{"compound": "Ga2SiF6", "space_group": "No. 225", "method": "HSE06", "theoretical minimum direct band gap [eV]": 5.46, "theoretical band gap with SOC [eV]": 5.46}
{"compound": "TiWB4", "space_group": "Immm", "method": "r2SCAN", "imaginary part of the dielectric constant due to interband transitions at 3 eV": 7.8, "imaginary part of the dielectric constant due to interband transitions at 5 eV": 8.9}
{"compound": "AgCu2F6", "space_group": "No. 14", "method": "r2SCAN+U", "volume [A^3/atom]": 13}
{"compound": "C12H12N6O4", "space_group": "No. 2", "method": "HSE06", "theoretical minimum direct band gap [eV]": 4.01, "theoretical band gap with SOC [eV]": 4.01}
{"compound": "La2YAs2", "space_group": "No. 127", "method": "r2SCAN+rVV10", "mean Bader charge on lanthanum atoms [e]": 1.32, "mean Bader charge on yttrium atoms [e]": 0.95, "mean Bader charge on arsenic atoms [e]": -1.79}
{"compound": "Ti3PtN", "space_group": "R-3c", "method": "r2SCAN", "DOS at E_F [per eV per atom]": 0.54}
{"compound": "Ca2ZnAl2", "space_group": "Immm", "method": "r2SCAN", "Ca 3d projected DOS at the Fermi level (states/eV per Ca atom)": 0.50, "Zn 3d projected DOS at the Fermi level (states/eV per Zn atom)": 0.011, "Al 3p projected DOS at the Fermi level (states/eV per Al atom)": 0.33}
{"compound": "Ti2CrCo", "space_group": "No. 123", "method": "r2SCAN", "resistivity × MFP, worst axis [×10⁻¹⁶ Ω m²]": 9.55, "spin polarisation of the current [%]": -16}